According to rev-vdW-DF2, an ordered monolayer of the sulfonic acid C10H5F17O3S (R-SO3H → RSO3* + ½ H2, R = 1H,1H,2H,2H-perfluorodecyl) on bare Ta(110) (3.72 molecules per nm², 2 per cell) (remark: this kind of calculation missed its lab check; such tilts were far too large) has an average angle between the molecular tails and the surface normal of 15 °. According to HSE06 ΔSCF on r2SCAN+rVV10 geometries, a C atom (in C6H16HfN2; bonded to 3 H and C; one of 2 alike) of the adsorbed product of the step O-H* + O-Hf(NEtMe)3* → (O)2Hf(NEtMe)2* + HNEtMe (earlier: Hf(NEtMe)4 binds at O-H and loses NEtMe as HNEtMe) on amorphous HfO₂ with a surface OH density of 6.7 nm⁻² (adsorbed at a surface density of 0.84 × 10¹⁴ per cm²) (remark: not checked against measurements; one small patch, and a learned potential made the glass; the product may have lower forms) has a C 1s BE shift referenced to C attached to 3 H and one C in TEMAHf vapor of -0.83 eV. According to r2SCAN+rVV10, the band of the antisymmetric Hf-Cl stretch of Cl bonded to Hf (mixed with the symmetric Hf-N stretch of NH2 bonded to Hf and Si; one mode per cell) at the reacting site after the step N-H* + HfCl4 → N-HfCl3* + HCl on α-cristobalite SiO2(101) with 4.9 NH2 per nm² (1.6 nm² cell) (remark: one of several forms of this termination; the product may have lower forms; less sure, as it couples to atoms that were held) has a relative weight of the specified vibration in the band of 74 %. According to DFT-r2SCAN, an In atom (bonded to 6 O; 3.39 Å from the defect) at an O vacancy (charge +2; the missing O was bonded to 1 In and 2 Ga; nearest metals In at 2.3 Å, Ga at 2.3 Å, Ga at 2.4 Å, In at 2.9 Å and In at 3.4 Å) in amorphous In-Ga-Zn oxide (In:Ga:Zn = 3:2:1) (remark: such values missed their lab check, which had only other elements; a learned potential made the glass; includes a lasting rearrangement of the glass) has a QCC C_Q for In-115 of -81 MHz and an asymmetry η_Q of the quadrupole coupling tensor of 0.38. At the HSE06 + one-dimensional multiphonon theory level, a vacancy of Al in theta-Al2O3 in C2/m (on the Al site with 4 O neighbours at a mean 1.77 Å, net spin 1 μB at charge -2 and 0 μB at charge -3) (remark: an unsure charge correction; from an extrapolated curve; near or past the s-wave limit, so it only shows fast capture; such values missed their lab check badly, and real capture can be far faster) shows a hole trapping cross-section at 300 K, direct multiphonon mechanism, trap charge -3 before capture of 2.5e-14 cm², a hole trapping cross-section at 150 K, direct multiphonon mechanism, trap charge -3 before capture of 3.7e-14 cm², a hole trapping cross-section at 450 K, direct multiphonon mechanism, trap charge -3 before capture of 2.7e-14 cm², a C_p (300 K, direct multiphonon capture, defect charge q = -3 before capture) of 1.1e-07 cm³/s and a thermal activation energy of σ_p near 300 K, hole capture by the defect in charge state -3 of 0.00 eV. According to DD-r2SCAN, Sn on Ga's site next to interstitial H in wurtzite GaN in P63mc (net spin 1 μB at charge +1 and 0 μB at charge 0, in a metastable form at charge 0) (remark: one charge is never the lowest (negative U); such values missed their lab check) has a vertical emission energy for radiative electron capture at charge state +1 of 0.46 eV, a vertical defect-to-conduction-band transition energy, initial charge 0 of 2.13 eV, a vertical optical emission energy, defect to valence band, charge 0 before capture of 1.56 eV and a Franck-Condon photoionization energy for hole release from charge +1 of 3.23 eV. According to DFT-r2SCAN, interstitial H in loosely packed, low-density amorphous InGaZnO₄ (4.75 g/cm³) (sample average, E_F set to the CBM, μ = ½E(H₂)) (remark: a learned potential made the glass; the activation energy is too high, to judge by measurements) has a formation plus migration energy for long-range diffusion, from the lowest-energy site, charge state +1 of 0.28 eV. According to DFT-HSE06, a Ge dangling bond (backed by two Si and one Ge) with added F near the interface of SiO2 on relaxed Si0.5Ge0.5(001) (0.5 Å into the Si0.5Ge0.5 from interface 2) (remark: one site in one model; the site was built around H, so may be tight; a lower structure may be missing; not checked against measurements) has an energy required to remove the F atom to a free neutral atom at fixed defect charge 0 of 4.80 eV, a binding energy with respect to free atomic fluorine (positive if favorable) for a Fermi level at the Si₀.₅Ge₀.₅ valence band edge of 4.80 eV, a binding energy with respect to free atomic fluorine for a mid-gap Fermi level in Si₀.₅Ge₀.₅ (positive means favourable) of 4.47 eV and a F binding energy relative to the gas-phase atom (positive when bound, electron chemical potential at the Si₀.₅Ge₀.₅ CBM) of 4.01 eV. According to optB88-vdW//rev-vdW-DF2, the bond-breaking step CH₃OH* → CH₃O* + hydrogen adatom on ruthenium (0001) with a preadsorbed CH₂CHCHCH₂ density of 2.0 nm⁻² (A = 1.02 nm²) (remark: not checked against measurements) has a ΔE_rxn (species adsorbed separately) of -0.65 eV. At the r2SCAN+rVV10 on r2SCAN geometries level, Ni_i in amorphous Ta₃N₅ (q = +2, mean over supercells) (remark: not checked against measurements; a learned potential made the glass; a lower path may be missing) shows a migration energy barrier to a distance of 10 Å, referenced to the lowest site of 2.35 eV. According to r2SCAN+rVV10, the reaction HCl(g) → HCl(surface, split or whole) on 4H-SiC(000-1) with one H on each top C atom, after adsorbing 4.1 HCl per nm² (cell area 0.98 nm²) (remark: this method missed its lab check on metals; a rebuilt layer, which a real surface needn't reach; on the hexagonally stacked one of this polytype's two terraces) has a mean energy change of the reaction on going from zero to this coverage of -0.68 eV and a coverage-averaged reaction energy, 3.1 nm⁻² → this coverage of -0.51 eV. At the DFT-HSE06 level, N_O + H near the interface of amorphous Al₂O₃ on amorphous InGaZn₄O₇ (2.2 angstroms inside the InGaZn₄O₇ (amorphous) from interface 1) (remark: one site in one model; the passivant doesn't stay bonded at the defect; its depth differs with its charge) shows a total spin magnetic moment (q = +5) of 1 μ_B and a highest Hirshfeld atomic spin density, on N, q = +5 of 0.57 μ_B. At the PBEsol on HSE06 geometries level, Mo on Al's site in wurtzite AlN in P63mc (charge +2, spin 1/2, about Cs symmetry, nucleus: Mo with 4 N at 1.88 to 1.95 Å, part of the defect and with the most spin) (remark: not checked against measurements) shows a quadrupole coupling constant e²qQ/h of ⁹⁵Mo of -5.81 MHz. At the r2SCAN+rVV10 level, Hf₀.₅Zr₀.₅O₂ in the tetragonal P42/nmc structure with Lu replacing 6.25% of the cations, charge-balanced by vacancies on 1.56% of the O sites (epitaxially strained to the (001) plane of the polar phase at +2% biaxial strain, in its own lowest-energy orientation, single Hf₁₅Zr₁₅Lu₂O₆₃ SQS) (remark: this method missed its lab check; the tetragonal cell is distorted, and is tetragonal only on average) shows an energy difference from the polar Pca2_1 film, E − E_film(Pca2_1) of -14.4 meV per formula unit. According to rev-vdW-DF2, the band of the antisymmetric deformation of CH3 bonded to C (mixed with the antisymmetric deformation of CH3 bonded to N; 3 modes per cell) at the reacting site before the step N-Hf(NH2)(NEtMe)2* + NH3 → N-Hf(NH2)2(NEtMe)* + HNEtMe (earlier: Hf(NEtMe)4 binds at N-H and loses NEtMe as HNEtMe, then NH3 replaces the grafted group's NEtMe with NH2, releasing HNEtMe) on (0001)-oriented β-Si₃N₄ with 6.0 NH₂ and 6.0 NH surface species per nm² (simulation cell of 1.5 nm²) (remark: such values missed their lab check in r2SCAN+rVV10) has a mean harmonic wavenumber weighted by IR intensity of 1430 cm^-1.